First-principles data

* zinc-blende gallium(III) arsenide (#216), sodium substitutional on gallium, charge -1, spin 1/2, about C3v symmetry, nucleus: Ga with 4 As at 2.44 to 2.45 Å, 5.84 Å from the atom with the most spin, mean of 3 alike: HSE06 (remark: the isotropic part lacks core polarization) ⁶⁹Ga A-tensor eigenvalue of least magnitude 8.16 MHz, intermediate-magnitude principal value of the ⁶⁹Ga hyperfine tensor 8.77 MHz, largest-magnitude principal value of the ⁶⁹Ga hyperfine tensor 22.1 MHz
* hexagonal gallium(III) nitride, manganese substitutional on gallium adjacent to a cadmium substitutional on gallium, charge 0, spin 3/2, about Cs symmetry, nucleus: Ga with 4 N at 1.93 to 2.00 Å, 3.17 Å from the atom with the most spin: HSE06 (remark: the isotropic part lacks core polarization) ⁶⁹Ga A-tensor eigenvalue of least magnitude 16.4 MHz, intermediate-magnitude principal value of the ⁶⁹Ga hyperfine tensor 16.6 MHz, largest-magnitude principal value of the ⁶⁹Ga hyperfine tensor 19.0 MHz
* β-Ga2O3 (C2/m), Cl on O's site next to Zn on Ga's site, charge +1, spin 1/2, on the Ga site with 4 O at a mean 1.84 Å and the O site with 3 Ga at a mean 1.91 Å, about C1 symmetry, nucleus: Ga with 4 O at 1.82 to 1.90 Å, 1.9 Å from the atom with the most spin: HSE06 (remark: the isotropic part lacks core polarization) ⁶⁹Ga A-tensor eigenvalue of least magnitude -55.3 MHz, intermediate-magnitude principal value of the ⁶⁹Ga hyperfine tensor -56.7 MHz, largest-magnitude principal value of the ⁶⁹Ga hyperfine tensor -58.6 MHz